ωB97M-V/SMD//B3LYP-D4 predicts that the second intermediate in the aqueous cleavage of the Al-Sb bond of Al(OH)2(H2O)-SbH2 (a cluster model of AlSb) by HCl (3 further explicit waters, etchant at 1 mol/L, its parts already together, a path on which the metal first binds the new group; at this point: with the bond broken and a new group other than water on the metal) has a bond order (Wiberg) of the new Al–Cl linkage of 0.64.